Simulation summary

[rev-vdW-DF2//r2SCAN+rVV10] Si(100)-(2×1), with one F on each dimer atom, etch step (*Si)2(*SiF)Si• + ClF3(g) → (*Si)2(*SiF)SiF + ClF2(g) (the dangling bond taking F from ClF3), 1.18 nm² cell (remark: not checked against measurements; a structure isn't fully relaxed; other bonds change too): ΔEr from isolated reactants to desorbed products = -3.50 eV
[r2SCAN+rVV10] HBr/Si0.5Ge0.5(100)-p(2×2), bare surface, buckled dimers, coverage 0.82 × 10¹⁴ cm⁻², molecular state (remark: one random arrangement of the alloy; at best metastable, as a reacted form is lower in r2SCAN+rVV10): surface preparation energy (distortion to the adsorption geometry) = 0.02 eV, adsorbate contribution to the deformation energy = 0.07 eV, E_int between the deformed adsorbate and surface = -0.47 eV, change in nonlocal dispersion energy on adsorption = -0.14 eV, ΔZPE_ads = 0.01 eV, highest adsorbate harmonic frequency = 1713 cm-1
[PBEsol] one Mo atom adsorbed on two W monolayers grown pseudomorphically on Ta(110) (remark: not checked against measurements; the added element's arrangement is assumed): Ea for hopping along the fast-diffusion direction = 0.850 eV
[rev-vdW-DF2//r2SCAN+rVV10] GaF3(01-12) at its fivefold site, reaction Ga(C2H5)* + 2 F* → Ga vacancy + GaF2(C2H5)(g) at a top Ga atom (originally bonded to 5 F), 2.01 nm² supercell (remark: not checked against measurements; a state may be metastable): energy to desorb the etch product = 2.94 eV
[LAK on r2SCAN geometries] amorphous InGaZnO4 of low density (4.75 g/cm³), Zn atom (bonded to 4 O at 1.82 to 2.17 Å), defect-free, quenched sample 8 (remark: such values missed their lab check; a learned potential made the glass): QCC C_Q for Zn-67 = -35.3 MHz
[r2SCAN] orthorhombic NiSi (Pnma), structure type MnP, b < a < c, biaxial tension with εxx = εyy and σzz = 0, z ⊥ (010): dilatation (V − V0)/V0 at ε_biaxial = 0.8% = 0.5 %, dilatation (V − V0)/V0 at ε_biaxial = 2% = 1.1 %, dilatation (V − V0)/V0 at ε_biaxial = 2.5% = 1.3 %, dilatation (V − V0)/V0 at ε_biaxial = 2.8% = 1.2 %, dilatation (V − V0)/V0 at ε_biaxial = 3% = 1.2 %, dilatation (V − V0)/V0 at ε_biaxial = 3.5% = 1.1 %
[transition-state theory on RPBE with PBEsol's prefactor] isolated Ru adatom on Ru(0001) with 0.25 ML of Ag substituted into the surface layer (remark: not checked against measurements; the added element's arrangement is assumed): jump rate per path along the easiest diffusion direction at 25 °C = 3.4e-19 s⁻¹, jump rate per path along the easiest diffusion direction at 100 °C = 6.3e-13 s⁻¹, jump rate per path along the easiest diffusion direction at 250 °C = 8.8e-06 s⁻¹, jump rate per path along the easiest diffusion direction at 400 °C = 0.081 s⁻¹
[HSE06 on r2SCAN+rVV10 geometries] layered hexagonal phase of AlN with a scandium cation fraction of 25%, constrained to stay flat, in-plane lattice fixed to that of wurtzite (0001) at -1% biaxial strain, one Al36Sc12N48 special quasirandom structure (remark: not checked against measurements): valence-band edge referenced to that of the wurtzite film, with anion-site alignment = 1.64 eV, anion-aligned CBM shift from the wurtzite film = -0.54 eV
[rev-vdW-DF2] Al/Rh-terminated (110) face of RhAl with one tin atom substituted at a top-layer aluminum site: z(Sn) − z(top atoms of clean surface) = 0.51 Å, distance of Sn from the ideal lattice position = 0.51 Å, distance between Sn and the closest Rh atom = 2.70 Å, distance between Sn and the closest Al atom = 3.05 Å, QTAIM charge of Sn = 0.41 e, largest atomic displacement in the host lattice = 0.05 Å
[rev-vdW-DF2] substitutional defect B_Se in an unsupported 1T-PtSe2 sheet one monolayer thick (remark: depends on the cell's size; a lower bound, as the guest's own compounds aren't counted; not checked against measurements): zero-charge defect formation energy, platinum-rich growth conditions, α phase of boron as reference = 1.70 eV, zero-charge defect formation energy, selenium-rich growth conditions, α phase of boron as reference = 2.14 eV
[PBE0-D3(BJ)//ωB97X-D3(BJ)] RuCl⁺ + O + 2e⁻ channel in electron ionization of gaseous RuOCl (remark: not checked against measurements; a ground state's spin is unsure): Eth (thermochemical, 0 K) = 12.73 eV
[r2SCAN] hexagonal Ti3SiC2 (P63/mmc), copper substituting for carbon (remark: not checked against measurements): Cu impurity formation energy, referenced to bulk Cu and diamond = 5.00 eV
[ωB97M-V/SMD//B3LYP-D4] oxidative attack of aqueous HO2⁻ on the Ge–Si bond of the GeH3–SiH3 cluster model of SiGe, multistep oxidation in 1 M etchant with 3 extra explicit solvent waters (remark: this method missed its lab check): Gibbs free energy of the reactant complex relative to the separated reactants at 25 °C = 28.4 kJ mol⁻¹, G(TS1) − G(separated reactants) for Si–O formation at 25 °C = 30.8 kJ mol⁻¹, ΔG(INT) vs. separated reactants (bond intact, 25 °C) = 16.8 kJ mol⁻¹, Gibbs energy of the second transition state relative to the separated reactants (Ge-O forms, Ge-Si breaks, O-O breaks and H transfer, 25 °C) = 47.2 kJ/mol, relative free energy of the product complex (PC) at 25 °C, with the sum of the isolated reactants set to zero = -423.0 kJ mol⁻¹
[PW6B95-D3(BJ)//ωB97X-D3(BJ)] gas-phase oxidative addition of SiH2Cl2 to Rh(acac) to give Rh(SiH2Cl)(acac)Cl, acac: acetylacetonate (remark: the same calculation in ωB97M-V missed its lab check on activation energies; a ground state's spin is unsure): activation enthalpy ΔH‡ at 298 K for the triplet pathway from isolated reactants = -72.0 kJ mol⁻¹
[r2SCAN] Zr (P63/mmc), dissolved Cu (remark: this method missed its lab check; this route is in doubt): equilibrium interstitial diffusion activation energy Q, measured from its lowest-energy site = 1.22 eV
[ωB97M-V//r2SCAN+rVV10] methylated amorphous SiO2 (a model of SiOCH), with 2.8 Si-CH3 and 1.4 OH per nm², bis(ethylcyclopentadienyl)ruthenium adsorbed on a full inhibitor layer of pivalic acid (bound by tBuCOOH + OH* → C5H9O2* + H2O; 0.7 per nm²), 1.45 nm² cell (remark: not checked against measurements; one patch of a glass that a learned potential made; the slab may have a lower form): adsorption energy of the intact molecule, negative when bound = -0.85 eV